First-principles data

## HCl + In(OH)<sub>2</sub>(NHInF(OH)(H<sub>2</sub>O))(H<sub>2</sub>O) → In(OH)<sub>2</sub>(NH<sub>2</sub>)(H<sub>2</sub>O) + InFCl(OH)(H<sub>2</sub>O) in aqueous solution, in pure water, 1 M undissociated molecules, continuum solvation only
LC-ωPBE-D3(BJ)/SMD//B3LYP-D4 results
remark: checked against only a few measurements
Δ<sub>r</sub>G(25 °C): -73.4 kJ mol⁻¹

## the aqueous reaction Si(CH3)3(OSiH3) + NH2OH → Si(CH3)3(ONH2) + SiH3(OH), undissociated molecules at 1 mol/L in pure water, no explicit solvent
LC-ωPBE-D3(BJ)/SMD//B3LYP-D4 results
remark: checked against only a few measurements
Δ<sub>r</sub>G(25 °C): 21.6 kJ mol⁻¹

## the aqueous reaction NH2OH + Si(OH)4 → Si(OH)3(ONH2) + H2O, undissociated molecules at 1 mol/L in pure water, no explicit solvent
LC-ωPBE-D3(BJ)/SMD//B3LYP-D4 results
remark: checked against only a few measurements
Δ<sub>r</sub>G(25 °C): 15.7 kJ mol⁻¹

## reaction H<sub>2</sub>O<sub>2</sub> + Hf(OH)<sub>3</sub>(OHfF(OH)<sub>2</sub>) → HfF(OH)<sub>2</sub>(OOH) + Hf(OH)<sub>4</sub> in aqueous solution, in pure water, 1 M undissociated molecules, continuum solvation only
ωB97M-V/SMD//B3LYP-D4 results
remark: checked against only a few measurements
Δ<sub>r</sub>G(25 °C): 3.7 kJ mol⁻¹
electronic energy difference ΔE<sub>el</sub> (products minus reactants): 18.0 kJ mol⁻¹

## aqueous-phase reaction between HF and SiHF<sub>3</sub> forming SiF<sub>4</sub> and H<sub>2</sub>, in pure water, 1 M undissociated molecules, continuum solvation only
r2SCAN-D4/SMD//B3LYP-D4 results
remark: checked against only a few measurements; the continuum hydrates HF too weakly
Δ<sub>r</sub>G(25 °C): -107.9 kJ mol⁻¹

## aqueous-phase reaction between HF and GeCl<sub>3</sub>(OGeH<sub>3</sub>) forming GeFCl<sub>3</sub> and GeH<sub>3</sub>(OH), in pure water, 1 M undissociated molecules, continuum solvation only
PBE0-D3(BJ)/SMD//B3LYP-D4 results
remark: checked against only a few measurements; the continuum hydrates HF too weakly
Δ<sub>r</sub>G(25 °C): 1.0 kJ mol⁻¹

## reaction HF + [Si(OH)<sub>3</sub>(BH<sub>3</sub>)]⁻ → SiF(OH)<sub>3</sub> + [BH<sub>4</sub>]⁻ in aqueous solution, in pure water, 1 M undissociated molecules, continuum solvation only
PBE0-D3(BJ)/SMD//B3LYP-D4 results
remark: ωB97M-V favors borates' fluorination far too much, to judge by measurements; the continuum hydrates HF too weakly
Δ<sub>r</sub>G(25 °C): -131.3 kJ mol⁻¹

## aqueous-phase reaction between H<sub>2</sub>O and Zr(OH)<sub>3</sub>(NHZrF<sub>3</sub>) forming Zr(OH)<sub>3</sub>(NH<sub>2</sub>) and ZrF<sub>3</sub>(OH), in pure water, 1 M undissociated molecules, continuum solvation only
PBE0-D3(BJ)/SMD//B3LYP-D4 results
remark: checked against only a few measurements
Δ<sub>r</sub>G(25 °C): -61.6 kJ mol⁻¹

## aqueous-phase reaction between SiF<sub>2</sub>(OH)(CH<sub>3</sub>) and H<sub>2</sub>O forming CH<sub>4</sub> and SiF<sub>2</sub>(OH)<sub>2</sub>, in pure water, 1 M undissociated molecules, continuum solvation only
ωB97M-V/C-PCM//B3LYP-D4 results
remark: checked against only a few measurements
Δ<sub>r</sub>G(25 °C): -96.9 kJ mol⁻¹

## aqueous-phase reaction between H<sub>2</sub>O<sub>2</sub> and SiH(GeH<sub>3</sub>)<sub>3</sub> forming H<sub>2</sub>O and Si(OH)(GeH<sub>3</sub>)<sub>3</sub>, in pure water, 1 M undissociated molecules, continuum solvation only
LC-ωPBE-D3(BJ)/SMD//B3LYP-D4 results
remark: checked against only a few measurements
Δ<sub>r</sub>G(25 °C): -397.0 kJ mol⁻¹

## aqueous-phase reaction between HF and GeH<sub>2</sub>(OH)(SiH<sub>3</sub>) forming H<sub>2</sub>O and GeH<sub>2</sub>F(SiH<sub>3</sub>), in pure water, 1 M undissociated molecules, continuum solvation only
LC-ωPBE-D3(BJ)/SMD//B3LYP-D4 results
remark: checked against only a few measurements; the continuum hydrates HF too weakly
Δ<sub>r</sub>G(25 °C): -30.8 kJ mol⁻¹

## aqueous-phase reaction between HF and SnH<sub>3</sub>(GeH<sub>3</sub>) forming GeH<sub>3</sub>F and SnH<sub>4</sub>, in pure water, 1 M undissociated molecules, continuum solvation only
PBE0-D3(BJ)/SMD//B3LYP-D4 results
remark: checked against only a few measurements; the continuum hydrates HF too weakly
Δ<sub>r</sub>G(25 °C): -0.6 kJ mol⁻¹